- ZnSn3O4 in P4mm: DFT-r2SCAN (remark: doubtful: it includes the strain energy of another functional's geometry) energy of formation -1.30 eV per atom
- tetragonal Mo3P in I-42m: BLYP density of states within about 0.4 eV of the Fermi level 0.704 states/eV per atom